Formula	Space group	System	Functional	Remark	Surface energy [J/m²]
MgZnO2(110) surface	P4/mmm	8.6 Å slab	PBE+D3	doubtful: it includes the strain energy of another functional's geometry	1.12
wurtzite CdTe	P63mc	(10-10) surface, 11.8 Å film	PET-OMat-S (machine-learned potential)	-	0.17
HfZrO4	Cmmm	(010) surface, 10.4 Å film	MACE-MPA-0+D3(BJ) (machine-learned potential)	-	1.23
ferroelectric lithium metaniobate(11-20) surface	-	7.6 Å slab	PET-OMAD-S (machine-learned potential)	-	1.20